Calculated properties

At the r2SCAN+U level, the monoclinic ZnFe2As2O10H2(001) surface (P21/c) (terminated by O over half a plane of Fe2O2 and AsO) shows an empty surface states below conduction bottom of 0.42 eV and a tensile surface stress averaged over directions of 1.7 N/m.
According to r2SCAN meta-GGA, the tetragonal TaCo2LaBa2O8(001) surface (P4/mmm) (terminated by half a plane of La over 2 O) (remark: The ionisation energy lies outside the usual range, so it may be wrong) has a moment within spheres of topmost atoms (Co) of 2.43 μB.
At the r2SCAN with HSE06 band edges level, a Cl dopant on an O site in monoclinic KAuI4O12 (C2) (crystallographic site 4c, frac. coords. [0.12, 0.82, 0.4]) shows a transition level above valence band (+1/0) of 2.62 eV, a transition level below conduction band (+1/0) of 1.11 eV, a transition level above valence band (0/-1) of 2.91 eV and a transition level below conduction band (0/-1) of 0.83 eV.
According to HSE06 hybrid DFT, the triclinic V2Y2O7(010) surface (P-1) (terminated by O over YO, from the bulk band edges) has an electron affinity of 2.75 eV.
At the r2SCAN meta-GGA level, the tetragonal PbYb(100) surface (P4/mmm) (terminated by half a plane of Pb over Yb) shows a surface energy of 0.88 J/m2.
According to r2SCAN+rVV10 with HSE06 band edges, F on Se's site in BaGa2Se4 (Cccm) (site 8l at 0.24 0.91 0) has a unpaired electrons (charge +1) of 0.00, a unpaired electrons (charge 0) of 1 and a unpaired electrons (charge -1) of 0.00.
At the r2SCAN+rVV10 level, trigonal PbI2 (P-3m1) shows a layer electron affinity of 3.67 eV, a layer thickness between outermost nuclei of 3.77 Å, a layer strain when freed of 0.0 %, a layer spacing in the crystal of 7.05 Å and a shortest contact between layers of 4.21 Å.
According to r2SCAN+U, the (110) surface of NaCaMn2(HPO4)2(PO4) (C2/c) (ending in O over O and MnH2O) has a moment within spheres of topmost atoms (Mn) of 4.12 μB.
According to r2SCAN with HSE06 band edges, a La-on-Ta antisite defect in monoclinic TaLaBa2O6 (P21/c) (remark: further charges may be stable) has a unpaired electrons (charge -1) of 1 and a unpaired electrons (charge -2) of 0.00.
At the HSE06 hybrid DFT level, the (101) surface of Sr3SiO5 (P4/ncc) (ending in half a plane of O over O, from the bulk band edges) shows an electron affinity of 0.23 eV.
At the HSE06 hybrid DFT level, a pair made of a S dopant on a P site and an interstitial H atom in GaP shows a binding energy (positive if they attract) (S_P(+1) + H_i(+1) → S_P–H_i(+2)) of -0.46 eV and a binding energy (positive if they attract) (S_P(+1) + H_i(-1) → S_P–H_i(0)) of 0.88 eV.
At the r2SCAN with HSE06 band edges level, an O interstitial in monoclinic DyI3O9 (P21/c) shows a unpaired electrons (charge +3) of 1, a unpaired electrons (charge +2) of 2, a unpaired electrons (charge +1) of 1, a unpaired electrons (charge 0) of 0.00, a unpaired electrons (charge -1) of 1 and a unpaired electrons (charge -2) of 0.00.